compound & space group & system & functional & result \\
\hline
Mg$_4$In$_3$Ga & P4/mmm & (110) facet, 4.5 Å film & HSE12 & calculated VBM–CBM gap 0.00 eV \\
TaIrRhZn & I-4m2 & Ga substituting for Zn, 20% Ga & r2SCAN & unit-cell edge length a 4.076 Å; length of lattice vector c 7.078 Å; average of the 12 shortest interatomic distances from the doping site 2.761 Å; change in cell volume per atom 0.197 % \\